Calculated properties

crystal	symmetry	functional	result
Ir₄MoTi₅	P4/mmm	r2SCAN	occupation n_3d per Ti atom 2.8; DOS-weighted average of E − E_F over occupied Ti 3d states -2.84 eV; occupation n_4d per Mo atom 5.5; DOS-weighted average of E − E_F over occupied Mo 4d states -1.92 eV; occupation n_5d per Ir atom 8.0; DOS-weighted average of E − E_F over occupied Ir 5d states -3.89 eV
AgFeLa₂N	P4/mmm	r2SCAN	occupation n_5d per La atom 2.1; DOS-weighted average of E − E_F over occupied La 5d states -2.08 eV; occupation n_4f per La atom 0.2; DOS-weighted average of E − E_F over occupied La 4f states -2.06 eV; occupation n_3d per Fe atom 6.5; DOS-weighted average of E − E_F over occupied Fe 3d states -2.69 eV
Ni₄Hf₃As₄	I4̄2m	r2SCAN	occupation n_4p per As atom 3.9; VBM-referenced center of mass of the occupied As 4p partial DOS -3.75 eV
SnGa₄Se₇	Pmn2₁	r²SCAN+rVV10	occupation n_4s per Ga atom 1.0; VBM-referenced center of mass of the occupied Ga 4s partial DOS -7.17 eV; occupation n_4p per Ga atom 1.7; occupation n_5s per Sn atom 1.9; VBM-referenced center of mass of the occupied Sn 5s partial DOS -5.47 eV; occupation n_5p per Sn atom 1.7
NiRbCsH₆	P3m1	r²SCAN+rVV10	occupation n_5p per Cs atom 6.0; VBM-referenced center of mass of the occupied Cs 5p partial DOS -6.96 eV; occupation n_4p per Rb atom 6.0; VBM-referenced center of mass of the occupied Rb 4p partial DOS -9.63 eV; occupation n_3d per Ni atom 8.7; VBM-referenced center of mass of the occupied Ni 3d partial DOS -0.76 eV
ordered InGa₀.₅Al₀.₅Se₃	C2/c	r²SCAN+rVV10	occupation n_3p per Al atom 1.6; occupation n_4p per Se atom 4.5; VBM-referenced center of mass of the occupied Se 4p partial DOS -2.32 eV
ReMo₃Nb₄	Pmmm	r2SCAN	occupation n_4d per Nb atom 4.1; DOS-weighted average of E − E_F over occupied Nb 4d states -2.31 eV; occupation n_4d per Mo atom 5.2; DOS-weighted average of E − E_F over occupied Mo 4d states -2.08 eV; occupation n_5d per Re atom 5.9; DOS-weighted average of E − E_F over occupied Re 5d states -2.57 eV
MgFeV(P2O7)2	P1	r²SCAN+U	occupation n_2p per O atom 5.1; VBM-referenced center of mass of the occupied O 2p partial DOS -4.64 eV
Pd₂Y₅Te	I4/mcm	r2SCAN	occupation n_5p per Te atom 4.4; DOS-weighted average of E − E_F over occupied Te 5p states -4.52 eV
Cu4GaSn	Cmcm	r2SCAN	occupation n_3d per Cu atom 9.7; DOS-weighted average of E − E_F over occupied Cu 3d states -3.48 eV; occupation n_4s per Ga atom 1.4; DOS-weighted average of E − E_F over occupied Ga 4s states -6.98 eV; occupation n_4p per Ga atom 2.7; DOS-weighted average of E − E_F over occupied Ga 4p states -3.90 eV
Ag₂IrMg₄	R3̄m	r2SCAN	occupation n_5d per Ir atom 8.8; DOS-weighted average of E − E_F over occupied Ir 5d states -2.00 eV; occupation n_4d per Ag atom 9.9; DOS-weighted average of E − E_F over occupied Ag 4d states -5.38 eV
ZrAuZnGa	Pmmm	r2SCAN	occupation n_4d per Zr atom 3.4; DOS-weighted average of E − E_F over occupied Zr 4d states -2.11 eV; occupation n_5d per Au atom 9.6; DOS-weighted average of E − E_F over occupied Au 5d states -5.00 eV; occupation n_3d per Zn atom 10; DOS-weighted average of E − E_F over occupied Zn 3d states -7.29 eV
Pd₂ScSb	Pmmn	r2SCAN	occupation n_5p per Sb atom 3.7; DOS-weighted average of E − E_F over occupied Sb 5p states -4.12 eV
C₁₁H₁₅ClN₄	P2₁	r²SCAN+rVV10	occupation n_2p per C atom 2.8; VBM-referenced center of mass of the occupied C 2p partial DOS -5.08 eV; occupation n_1s per H atom 0.7; VBM-referenced center of mass of the occupied H 1s partial DOS -5.47 eV; occupation n_2p per N atom 3.3; VBM-referenced center of mass of the occupied N 2p partial DOS -4.14 eV
CrAlY₂O₆	P2₁/c	r²SCAN+U	occupation n_2p per O atom 5.0; VBM-referenced center of mass of the occupied O 2p partial DOS -3.17 eV
SrLa2Te4	Cmcm	r²SCAN+rVV10	occupation n_5d per La atom 1.8; occupation n_4f per La atom 0.2; VBM-referenced center of mass of the occupied La 4f partial DOS -0.99 eV; occupation n_5s per Te atom 1.7; VBM-referenced center of mass of the occupied Te 5s partial DOS -9.93 eV; occupation n_5p per Te atom 4.8
CsCl-type CdEu	-	r2SCAN	occupation n_5d per Eu atom 2.0; DOS-weighted average of E − E_F over occupied Eu 5d states -1.64 eV; occupation n_4f per Eu atom 6.9; DOS-weighted average of E − E_F over occupied Eu 4f states -0.43 eV; occupation n_4d per Cd atom 9.9; DOS-weighted average of E − E_F over occupied Cd 4d states -8.92 eV
Zr3CoAl3Si2	P-62m	r2SCAN	occupation n_4d per Zr atom 3.2; DOS-weighted average of E − E_F over occupied Zr 4d states -2.55 eV; occupation n_3d per Co atom 7.9; DOS-weighted average of E − E_F over occupied Co 3d states -2.16 eV; occupation n_3p per Al atom 2.2; DOS-weighted average of E − E_F over occupied Al 3p states -3.93 eV
MnCoNaCl₆	C2/c	r²SCAN+U	occupation n_3d per Co atom 7.2; VBM-referenced center of mass of the occupied Co 3d partial DOS -3.02 eV; occupation n_3d per Mn atom 5.0; VBM-referenced center of mass of the occupied Mn 3d partial DOS -3.77 eV; occupation n_3p per Cl atom 5.6; VBM-referenced center of mass of the occupied Cl 3p partial DOS -2.12 eV
V₃MgO₇	Pnma	r²SCAN+U	occupation n_3d per V atom 3.0; VBM-referenced center of mass of the occupied V 3d partial DOS -3.45 eV; occupation n_2p per O atom 4.9; VBM-referenced center of mass of the occupied O 2p partial DOS -3.99 eV
PuTl₂I₂Br₄	C2/m	r²SCAN+U	occupation n_6s per Tl atom 2.0; VBM-referenced center of mass of the occupied Tl 6s partial DOS -3.57 eV; occupation n_6p per Tl atom 0.7; occupation n_6d per Pu atom 2.3; occupation n_5f per Pu atom 5.0; VBM-referenced center of mass of the occupied Pu 5f partial DOS -1.89 eV
LiSrAl3N4	P-1	r2SCAN	occupation n_3p per Al atom 0.9; VBM-referenced center of mass of the occupied Al 3p partial DOS -3.13 eV; occupation n_2p per N atom 4.7; VBM-referenced center of mass of the occupied N 2p partial DOS -2.20 eV
SrNi2Sn2O7	I4/mmm	r²SCAN+U	occupation n_2p per O atom 5.2; VBM-referenced center of mass of the occupied O 2p partial DOS -2.57 eV
K2Tl3NpO6	C2/m	r2SCAN	occupation n_3p per K atom 6.0; VBM-referenced center of mass of the occupied K 3p partial DOS -12.58 eV; occupation n_6s per Tl atom 1.7; VBM-referenced center of mass of the occupied Tl 6s partial DOS -3.74 eV; occupation n_6p per Tl atom 0.7; VBM-referenced center of mass of the occupied Tl 6p partial DOS -2.70 eV
PtRhCoNb	Pmmm	r2SCAN	occupation n_5d per Pt atom 8.8; DOS-weighted average of E − E_F over occupied Pt 5d states -4.40 eV
ordered Cs₀.₅K₀.₅Se₀.₅S₀.₅	P3m1	r²SCAN+rVV10	occupation n_3p per S atom 4.9; VBM-referenced center of mass of the occupied S 3p partial DOS -1.83 eV
In6IrO12	R-3	r2SCAN	occupation n_2p per O atom 4.9; VBM-referenced center of mass of the occupied O 2p partial DOS -2.68 eV
NiCoTi	P3̄m1	r2SCAN	occupation n_3d per Ti atom 3.0; DOS-weighted average of E − E_F over occupied Ti 3d states -2.46 eV; occupation n_3d per Co atom 7.8; DOS-weighted average of E − E_F over occupied Co 3d states -2.48 eV; occupation n_3d per Ni atom 8.8; DOS-weighted average of E − E_F over occupied Ni 3d states -2.35 eV
Tl2CeP2S7	P21/c	r²SCAN+rVV10	occupation n_6s per Tl atom 2.0; VBM-referenced center of mass of the occupied Tl 6s partial DOS -4.88 eV; occupation n_6p per Tl atom 0.8; occupation n_5d per Ce atom 1.7; occupation n_4f per Ce atom 1.2; VBM-referenced center of mass of the occupied Ce 4f partial DOS -0.24 eV
K4AuOBr	Cmcm	r²SCAN+rVV10	occupation n_4p per Br atom 5.7; VBM-referenced center of mass of the occupied Br 4p partial DOS -3.85 eV
TaYO₄	P2₁/c	r2SCAN	occupation n_4d per Y atom 1.1; VBM-referenced center of mass of the occupied Y 4d partial DOS -2.43 eV; occupation n_5d per Ta atom 2.3; VBM-referenced center of mass of the occupied Ta 5d partial DOS -3.48 eV; occupation n_2p per O atom 4.9; VBM-referenced center of mass of the occupied O 2p partial DOS -1.93 eV
Rh₃Ca₂As₂	C2/m	r2SCAN	occupation n_4d per Rh atom 8.5; DOS-weighted average of E − E_F over occupied Rh 4d states -2.36 eV; occupation n_4s per As atom 1.6; DOS-weighted average of E − E_F over occupied As 4s states -12.04 eV; occupation n_4p per As atom 3.8; DOS-weighted average of E − E_F over occupied As 4p states -4.28 eV